{"formula": "interstitial O near the interface of amorphous SiO2 on amorphous InGaZnO4 (model 2)", "case": "a-SiO2 side, 1.1 Å from interface 2, nearest neighbors 1 In and 1 O (q = +1), 3 In (q = -2)", "xc": "TASK", "remark": "one site in one model; includes a wider rearrangement of the stack; the defect moves or rebonds away from this site; not converged with the cell's size; the same calculation in HSE06 missed its lab check", "effective correlation energy U for defect charge q = -1 [eV]": -1.08}
{"formula": "isolated Bi adatom on Cl-terminated Si(100)-(2×1) (one Cl per dimer atom)", "xc": "r2SCAN+rVV10", "remark": "this method missed its lab check on metal adatoms; one such structure, met by chance", "E_ads (free-atom reference) after it has entered or rearranged the surface [eV]": -1.151}
{"formula": "SiCl3 adsorbate on the Si/Ti-terminated Ti5Si3(0001) facet", "xc": "r2SCAN+rVV10//rev-vdW-DF2", "remark": "the same calculation in rev-vdW-DF2 missed its lab check; run without spin, with rev-vdW-DF2's change with spin added; the program warned about an electronic state", "formation energy relative to HCl(g), SiH4(g) and H2(g) [eV]": -5.30}
{"formula": "Hf1 O4 Zr1", "sg": "Pc, #7", "case": "V_O–W_Hf center, polar orthorhombic phase, Hf and Zr in alternate (001) planes, charge +3, spin 1/2, on the O site with 2 Hf and 2 Zr at a mean 2.19 Å, about C1 symmetry, nucleus: Hf with 7 O at 1.98 to 2.83 Å, 3.96 Å from the atom with the most spin", "xc": "DD-PBE0 on HSE06 geometries", "remark": "hardly checked against measurements for such a metal; the isotropic part lacks core polarization", "isotropic hyperfine coupling constant of ¹⁷⁷Hf [MHz]": 4.75, "¹⁷⁷Hf anisotropic hyperfine parameter b (A∥ = a + 2b) [MHz]": 0.48}
{"formula": "Mo3Si(110) slab with one Sc atom substituted at the Mo site 2.4 Å below its Si-terminated surface", "xc": "rev-vdW-DF2", "remark": "this method missed its lab check on pure metals", "substitution energy of Sc for Mo relative to bulk Sc and bulk Mo [eV]": 0.18, "segregation energy relative to the equivalent site 4.1 Å below the surface (negative if this site is favored) [eV]": 0.29}
{"formula": "Ir(111) (clean surface)", "case": "Cl atom (bonded to W, and to Ir of the surface; Cl-W 2.55 Å, Cl-surface Ir 2.40 Å; one of 2 alike) of intact adsorbed WCl5, 0.98 nm⁻² coverage", "xc": "r2SCAN+rVV10", "height above the topmost non-hydrogen atom of the adsorbate-free surface [Å]": 2.4}
{"formula": "entrance-channel complex of the gas-phase RuO(OH)F3 + H2O → RuO(OH)2F2 + HF protolysis", "case": "spin singlet", "xc": "PBE0-D3(BJ)//ωB97X-D3(BJ) (ωB97X-V for some structures)", "remark": "not checked against measurements", "H_rel (298 K, separated reactants as zero) [kJ/mol]": -33.9}
{"formula": "diffusion of C atoms along the Σ5 (210) symmetric tilt grain boundary ([001] tilt axis) in bcc W", "xc": "GGA-PBEsol", "remark": "the same calculation in r2SCAN missed its lab check", "E_segr vs the solute in its ground-state site in bulk W (<0 = bound) [eV]": -2.76}
{"formula": "a 6-atom Sb cluster on hydroxylated α-Al2O3(0001), with 15.3 bridging OH per nm²", "case": "lowest form found, unreacted with the surface", "xc": "r2SCAN+rVV10", "remark": "this method missed its lab check", "average adatom–adatom binding energy per atom of the cluster, isolated-adatom reference (positive = attractive) [eV]": 1.91, "detachment energy of one atom to an isolated adatom [eV]": 2.36, "binding energy per atom relative to free atoms (positive = bound) [eV]": 2.36, "energy to split into supported clusters of 4 and 2 atoms [eV]": 1.04, "energy to split into supported clusters of 3 and 3 atoms [eV]": 1.84}
{"formula": "gas-phase dissociation Zr(NMe2)3(O2CH) → Zr(NMe2)3 + O2CH", "xc": "r2SCAN-D4//ωB97X-D3(BJ)", "remark": "not checked against measurements", "bond dissociation energy (BDE) at 0 K [eV]": 5.34}
{"formula": "diamond(111) with one H on each top C atom", "case": "etch step (*C)3CH + HF(g) → (*C)2CHF + *CH (HF breaking the C-C back bond), periodic slab with a lateral area of 0.88 nm²", "xc": "r2SCAN+rVV10", "remark": "its k-points omit Γ, so the gap may be too wide", "slab HOMO energy vs. vacuum before the reaction step [eV]": -3.98, "slab LUMO energy vs. vacuum before the reaction step [eV]": -0.61}
{"formula": "second intermediate in the aqueous cleavage of the B-N bond of B(NH2)2-NHB(NH2)2 (a cluster model of boron nitride) by F⁻", "case": "3 further explicit waters, etchant at 1 mol/L, associative path; at this point: adduct", "xc": "B3LYP-D4/C-PCM", "interatomic distance r(B-N) for the bond to the departing group [Å]": 1.620, "new-bond length d(B–F) [Å]": 1.476, "new bond–leaving group bond angle [deg]": 103}
{"formula": "amorphous In-Ga-Zn-O (In:Ga:Zn = 3:2:1)", "case": "O atom (neighbours Ga at 1.93 Å (which has 4 O), Ga at 1.99 Å (5 O), Zn at 2.06 Å (4 O), In at 2.29 Å (6 O); 2.32 Å from the defect) at an O vacancy with one H 6.8 Å away (charge +1; as H on metal; the missing O was bonded to 2 In, 1 Ga and 1 Zn; the metals nearest to the vacant site are Zn at 1.9 Å, In at 1.9 Å, Ga at 2.3 Å, In at 2.5 Å and In at 3.4 Å)", "xc": "HSE06 ΔSCF on r2SCAN geometries", "remark": "not checked against measurements; a learned potential made the glass; includes a lasting rearrangement of the glass; without the cell's charged background, about 0.2 eV higher per unit of positive charge", "O 1s core-level binding energy shift relative to the O average in the defect-free film [eV]": 0.83}
{"formula": "the second transition state in the aqueous cleavage of the Si-O bond of Si(OH)3-OH by water", "case": "2 further explicit waters, in pure water, associative path; at this point: Si-O breaks and 2 H transfers", "xc": "B3LYP-D4/C-PCM", "interatomic distance r(Si-O) for the bond to the departing group [Å]": 1.789, "unsigned wavenumber of the imaginary mode [1/cm]": 461}
{"formula": "amorphous gallium zinc oxide with an atomic Ga:Zn ratio of 1:5", "case": "O atom (neighbours Zn at 1.96 Å (which has 4 O), Zn at 2.03 Å (4 O), Zn at 2.05 Å (4 O), Zn at 2.10 Å (4 O)), no defects, quench #2, broadening = 1 eV, energy calibrated to expt. ZnO peak", "xc": "r2SCAN with a full core hole", "remark": "such values missed their lab check; a learned potential made the glass", "E_onset (O K-edge, σ = 0.25 Mb) [eV]": 531.66, "spectral centroid Ec of the oxygen K-edge absorption in the range 528 to 548 eV [eV]": 538.39, "photon energy of the 1st of 2 absorption maxima at the oxygen K edge [eV]": 533.7, "absorption peak position E_peak at the O K edge (peak 2 of 2) [eV]": 537.5}
{"formula": "GaN (P63mc) with Ti on 6.25% of the Ga sites (2.7×10²¹ cm⁻³)", "case": "periodic array of neutral dopants, at the undoped r2SCAN lattice, site symmetry m, no spin-orbit coupling", "xc": "LAK on r2SCAN geometries", "remark": "the same calculation in HSE06 missed its lab check; another form is close in energy, and other methods may prefer it; dopant states pin the Fermi level, so the carrier count is an estimate", "m*_opt ∥ c (undoped host, rigid bands, same n) [m₀]": 0.261, "optical mass tensor component normal to c for undoped host bands rigidly filled to the same electron density [m₀]": 0.290}